A (100)-oriented slab of Mn1 Pd1 Si2 Y1 (roughly 8 Å in thickness, outermost Mn sites occupied by Re) was studied in PBEsol, where its mean nearest-neighbor separation equals 2.485 Å, its vertical distance between the top and bottom atoms equals 6.377 Å and its distance from a substituted site to the nearest host atom in the film equals 2.375 Å.

The (100) surface of Ga1 Rh1 Zr4 (space group I422, No. 97) (13.3 Å thick film) was studied in r2SCAN, where its mean nearest-neighbor separation equals 2.722 Å, its film thickness t from the outermost nuclear positions equals 11.52 Å and its closest atom–atom distance equals 2.548 Å.

A 2D sheet of Mo2 Se6 V1 (space group Cm, No. 8) (2 layers thick) was studied in rVV10, where its mean nearest-neighbor separation equals 2.539 Å, its vertical distance between the top and bottom atoms equals 9.830 Å and its average spacing between adjacent layers equals 6.417 Å.

Within HSE06+D3, a 2D sheet of S1 Se3 Sn2 (space group P-1, No. 2) (1 monolayer) is found to have a mean nearest-neighbor separation of 2.634 Å, a vertical distance between the top and bottom atoms of 3.164 Å, an a-axis lattice constant of 7.539 Å and a b-axis length of 13.06 Å.